Computed values

Crystal; System; Functional; Remark; Result
vapor-phase HBr addition to MoO2Cl2 producing MoO(OH)BrCl2; -; ωB97X-D3(BJ); -; charge on the molybdenum centre in the product by Hirshfeld partitioning 0.85 e
amorphous In-Ga-Zn oxide (In:Ga:Zn = 3:2:1); "O atom (neighbours In at 2.09 Å (which has 6 O), In at 2.20 Å (6 O), In at 2.23 Å (6 O), In at 2.53 Å (5 O); 2.5 Å from the defect) at an O vacancy holding two H (charge 0; as two H on metals; the missing O was bonded to 2 In and 1 Ga; nearest metals Ga at 2.0 Å, In at 2.0 Å, In at 2.2 Å, Ga at 3.2 Å and Ga at 3.4 Å)"; r2SCAN meta-GGA; "such values missed their lab check; a learned potential made the glass"; "¹⁷O NMR quadrupolar coupling parameter C_Q 3.55 MHz; quadrupolar asymmetry parameter ηQ 0.16"